One He atom in amorphous In2O3 (at one cell's lowest site, centred 2.16 Å from the nearest atom of the undisturbed glass, closest contact He to O 2.27 Å, at rest) was studied in r2SCAN+rVV10 (remark: a learned potential made the glass), where its largest harmonic wavenumber of the guest species with the host immobilized equals 490 cm-1, its rigid-host harmonic frequency ω of guest mode 2 (in descending order of frequency) equals 300 cm-1 and its 3rd highest harmonic normal-mode frequency of the gas species with the glass network fixed equals 240 cm-1.

Within r2SCAN+rVV10, one N2 molecule in amorphous GeSe2 (at one cell's lowest site, centred 3.5 Å from the nearest atom of the undisturbed glass, closest contact N to Se 3.53 Å, at rest) (remark: a learned potential made the glass) is found to have a largest harmonic wavenumber of the guest species with the host immobilized of 2490 cm-1, a rigid-host harmonic frequency ω of guest mode 2 (in descending order of frequency) of 90 cm-1, a 3rd highest harmonic normal-mode frequency of the gas species with the glass network fixed of 80 cm-1, a 4th largest harmonic wavenumber of the guest species with the host immobilized of 60 cm-1 and a 5th largest harmonic wavenumber of the guest species with the host immobilized of 60 cm-1.